First-principles data

BaRhInSn (space group R3m) by r2SCAN => imaginary part of the dielectric constant due to interband transitions at 0.5 eV 29, imaginary part of the dielectric constant due to interband transitions at 0.75 eV 31, imaginary part of the dielectric constant due to interband transitions at 1 eV 22, imaginary part of the dielectric constant due to interband transitions at 1.25 eV 13, imaginary part of the dielectric constant due to interband transitions at 1.5 eV 12, imaginary part of the dielectric constant due to interband transitions at 2 eV 11
PdPt2Ag (space group R-3m, #166) by r2SCAN => imaginary part of the dielectric constant due to interband transitions at 0.5 eV 106, imaginary part of the dielectric constant due to interband transitions at 0.75 eV 74, imaginary part of the dielectric constant due to interband transitions at 1 eV 38, imaginary part of the dielectric constant due to interband transitions at 1.25 eV 29, imaginary part of the dielectric constant due to interband transitions at 1.5 eV 23, imaginary part of the dielectric constant due to interband transitions at 2 eV 17
Mn3NiAl4 (space group P4/mmm, #123) by r2SCAN => imaginary part of the dielectric constant due to interband transitions at 3 eV 13, imaginary part of the dielectric constant due to interband transitions at 5 eV 8.9
ScPd8Sb2 (space group C2/m, #12) by r2SCAN => imaginary part of the dielectric constant due to interband transitions at 0.5 eV 84, imaginary part of the dielectric constant due to interband transitions at 0.75 eV 65, imaginary part of the dielectric constant due to interband transitions at 1 eV 38, imaginary part of the dielectric constant due to interband transitions at 1.25 eV 27, imaginary part of the dielectric constant due to interband transitions at 1.5 eV 23, imaginary part of the dielectric constant due to interband transitions at 2 eV 19
HfIr3Ga2 (space group P4/mmm, #123) by r2SCAN => imaginary part of the dielectric constant due to interband transitions at 3 eV 13, imaginary part of the dielectric constant due to interband transitions at 5 eV 11
Pd2SnSb (space group Pmma, #51) by r2SCAN => imaginary part of the dielectric constant due to interband transitions at 0.5 eV 58, imaginary part of the dielectric constant due to interband transitions at 0.75 eV 48, imaginary part of the dielectric constant due to interband transitions at 1 eV 40, imaginary part of the dielectric constant due to interband transitions at 1.25 eV 28, imaginary part of the dielectric constant due to interband transitions at 1.5 eV 20, imaginary part of the dielectric constant due to interband transitions at 2 eV 15
BaSrCaFeO6 (space group F-43m, #216) by r2SCAN+U => imaginary part of the dielectric constant due to interband transitions at 0.5 eV 4.2, imaginary part of the dielectric constant due to interband transitions at 0.75 eV 3.4, imaginary part of the dielectric constant due to interband transitions at 1 eV 1.1, imaginary part of the dielectric constant due to interband transitions at 1.25 eV 0.75, imaginary part of the dielectric constant due to interband transitions at 1.5 eV 0.21, imaginary part of the dielectric constant due to interband transitions at 2 eV 0.04
WNi4Ru (space group Cmmm, #65) by r2SCAN => imaginary part of the dielectric constant due to interband transitions at 0.5 eV 93, imaginary part of the dielectric constant due to interband transitions at 0.75 eV 69, imaginary part of the dielectric constant due to interband transitions at 1 eV 67, imaginary part of the dielectric constant due to interband transitions at 1.25 eV 62, imaginary part of the dielectric constant due to interband transitions at 1.5 eV 53, imaginary part of the dielectric constant due to interband transitions at 2 eV 31
TiNb2Sn (space group P42/mmc, #131) by r2SCAN => imaginary part of the dielectric constant due to interband transitions at 3 eV 18, imaginary part of the dielectric constant due to interband transitions at 5 eV 8.5
UPt3 (space group P63/mmc) by r2SCAN => imaginary part of the dielectric constant due to interband transitions at 0.5 eV 55, imaginary part of the dielectric constant due to interband transitions at 0.75 eV 28, imaginary part of the dielectric constant due to interband transitions at 1 eV 21, imaginary part of the dielectric constant due to interband transitions at 1.25 eV 23, imaginary part of the dielectric constant due to interband transitions at 1.5 eV 23, imaginary part of the dielectric constant due to interband transitions at 2 eV 19
Ni3PdAl4 (space group P4/mmm, #123) by r2SCAN => imaginary part of the dielectric constant due to interband transitions at 3 eV 14, imaginary part of the dielectric constant due to interband transitions at 5 eV 7.9
Ba3Au2Al9 (space group Immm) by r2SCAN => imaginary part of the dielectric constant due to interband transitions at 3 eV 12, imaginary part of the dielectric constant due to interband transitions at 5 eV 5.0
FeNi2InN (space group P4/mmm, #123) by r2SCAN => imaginary part of the dielectric constant due to interband transitions at 0.5 eV 24, imaginary part of the dielectric constant due to interband transitions at 0.75 eV 24, imaginary part of the dielectric constant due to interband transitions at 1 eV 22, imaginary part of the dielectric constant due to interband transitions at 1.25 eV 20, imaginary part of the dielectric constant due to interband transitions at 1.5 eV 18, imaginary part of the dielectric constant due to interband transitions at 2 eV 13
Y6PtSe3S2 (space group C2/m, #12) by r2SCAN => imaginary part of the dielectric constant due to interband transitions at 0.5 eV 61, imaginary part of the dielectric constant due to interband transitions at 0.75 eV 35, imaginary part of the dielectric constant due to interband transitions at 1 eV 27, imaginary part of the dielectric constant due to interband transitions at 1.25 eV 16, imaginary part of the dielectric constant due to interband transitions at 1.5 eV 9.0, imaginary part of the dielectric constant due to interband transitions at 2 eV 6.4
Mn2WSi (space group P4/mmm) by r2SCAN => imaginary part of the dielectric constant due to interband transitions at 3 eV 17, imaginary part of the dielectric constant due to interband transitions at 5 eV 12
Co3Cu2Ga8 (space group Cmmm, #65) by r2SCAN => imaginary part of the dielectric constant due to interband transitions at 0.5 eV 69, imaginary part of the dielectric constant due to interband transitions at 0.75 eV 42, imaginary part of the dielectric constant due to interband transitions at 1 eV 32, imaginary part of the dielectric constant due to interband transitions at 1.25 eV 29, imaginary part of the dielectric constant due to interband transitions at 1.5 eV 20, imaginary part of the dielectric constant due to interband transitions at 2 eV 16
BaPtIn (space group P213) by r2SCAN => imaginary part of the dielectric constant due to interband transitions at 0.5 eV 35, imaginary part of the dielectric constant due to interband transitions at 0.75 eV 16, imaginary part of the dielectric constant due to interband transitions at 1 eV 17, imaginary part of the dielectric constant due to interband transitions at 1.25 eV 19, imaginary part of the dielectric constant due to interband transitions at 1.5 eV 12, imaginary part of the dielectric constant due to interband transitions at 2 eV 13
Sc5Ir2Au2 (space group Cmce, #64) by r2SCAN => imaginary part of the dielectric constant due to interband transitions at 0.5 eV 81, imaginary part of the dielectric constant due to interband transitions at 0.75 eV 41, imaginary part of the dielectric constant due to interband transitions at 1 eV 38, imaginary part of the dielectric constant due to interband transitions at 1.25 eV 30, imaginary part of the dielectric constant due to interband transitions at 1.5 eV 26, imaginary part of the dielectric constant due to interband transitions at 2 eV 18
NiCoPdS4 (space group Imma, #74) by r2SCAN => imaginary part of the dielectric constant due to interband transitions at 0.5 eV 36, imaginary part of the dielectric constant due to interband transitions at 0.75 eV 26, imaginary part of the dielectric constant due to interband transitions at 1 eV 23, imaginary part of the dielectric constant due to interband transitions at 1.25 eV 23, imaginary part of the dielectric constant due to interband transitions at 1.5 eV 21, imaginary part of the dielectric constant due to interband transitions at 2 eV 17
Sc12Ni6P (space group Im-3, #204) by r2SCAN => imaginary part of the dielectric constant due to interband transitions at 0.5 eV 27, imaginary part of the dielectric constant due to interband transitions at 0.75 eV 58, imaginary part of the dielectric constant due to interband transitions at 1 eV 39, imaginary part of the dielectric constant due to interband transitions at 1.25 eV 30, imaginary part of the dielectric constant due to interband transitions at 1.5 eV 21, imaginary part of the dielectric constant due to interband transitions at 2 eV 20
AgIn3 (space group Pm-3m, #221) by r2SCAN => imaginary part of the dielectric constant due to interband transitions at 0.5 eV 89, imaginary part of the dielectric constant due to interband transitions at 0.75 eV 31, imaginary part of the dielectric constant due to interband transitions at 1 eV 28, imaginary part of the dielectric constant due to interband transitions at 1.25 eV 58, imaginary part of the dielectric constant due to interband transitions at 1.5 eV 46, imaginary part of the dielectric constant due to interband transitions at 2 eV 19
ordered W0.2Mo0.8 (space group C2/m, #12) by r2SCAN => imaginary part of the dielectric constant due to interband transitions at 0.5 eV 17, imaginary part of the dielectric constant due to interband transitions at 0.75 eV 21, imaginary part of the dielectric constant due to interband transitions at 1 eV 21, imaginary part of the dielectric constant due to interband transitions at 1.25 eV 19, imaginary part of the dielectric constant due to interband transitions at 1.5 eV 21, imaginary part of the dielectric constant due to interband transitions at 2 eV 30
CaMgZn4 (space group F-43m, #216) by r2SCAN => imaginary part of the dielectric constant due to interband transitions at 0.5 eV 106, imaginary part of the dielectric constant due to interband transitions at 0.75 eV 70, imaginary part of the dielectric constant due to interband transitions at 1 eV 29, imaginary part of the dielectric constant due to interband transitions at 1.25 eV 26, imaginary part of the dielectric constant due to interband transitions at 1.5 eV 36, imaginary part of the dielectric constant due to interband transitions at 2 eV 26
Sc4MgIr3 (space group R-3m, #166) by r2SCAN => imaginary part of the dielectric constant due to interband transitions at 0.5 eV 12, imaginary part of the dielectric constant due to interband transitions at 0.75 eV 7.2, imaginary part of the dielectric constant due to interband transitions at 1 eV 28, imaginary part of the dielectric constant due to interband transitions at 1.25 eV 44, imaginary part of the dielectric constant due to interband transitions at 1.5 eV 41, imaginary part of the dielectric constant due to interband transitions at 2 eV 18
RbPbMoO5 (space group C2/c, #15) by r2SCAN => imaginary part of the dielectric constant due to interband transitions at 3 eV 1.3, imaginary part of the dielectric constant due to interband transitions at 5 eV 3.3
Pt5Zn2Si (space group Pbam, #55) by r2SCAN => imaginary part of the dielectric constant due to interband transitions at 3 eV 12, imaginary part of the dielectric constant due to interband transitions at 5 eV 7.4
DyMgSn (space group I4/mmm, #139) by r2SCAN => imaginary part of the dielectric constant due to interband transitions at 3 eV 14, imaginary part of the dielectric constant due to interband transitions at 5 eV 7.8
Ba2PtZn3Ge4 (space group P-4m2) by r2SCAN => imaginary part of the dielectric constant due to interband transitions at 3 eV 11, imaginary part of the dielectric constant due to interband transitions at 5 eV 7.6
Y4InSi3 (space group Pmm2, #25) by r2SCAN => imaginary part of the dielectric constant due to interband transitions at 0.5 eV 25, imaginary part of the dielectric constant due to interband transitions at 0.75 eV 26, imaginary part of the dielectric constant due to interband transitions at 1 eV 20, imaginary part of the dielectric constant due to interband transitions at 1.25 eV 14, imaginary part of the dielectric constant due to interband transitions at 1.5 eV 10, imaginary part of the dielectric constant due to interband transitions at 2 eV 12
YRh3Ge2 (space group Imma, #74) by r2SCAN => imaginary part of the dielectric constant due to interband transitions at 3 eV 11, imaginary part of the dielectric constant due to interband transitions at 5 eV 7.7
Ca3RhSn (space group Fmmm, #69) by r2SCAN => imaginary part of the dielectric constant due to interband transitions at 3 eV 8.7, imaginary part of the dielectric constant due to interband transitions at 5 eV 5.6
Hf4SbAsP2 (space group P-6m2, #187) by r2SCAN => imaginary part of the dielectric constant due to interband transitions at 0.5 eV 58, imaginary part of the dielectric constant due to interband transitions at 0.75 eV 43, imaginary part of the dielectric constant due to interband transitions at 1 eV 35, imaginary part of the dielectric constant due to interband transitions at 1.25 eV 30, imaginary part of the dielectric constant due to interband transitions at 1.5 eV 24, imaginary part of the dielectric constant due to interband transitions at 2 eV 15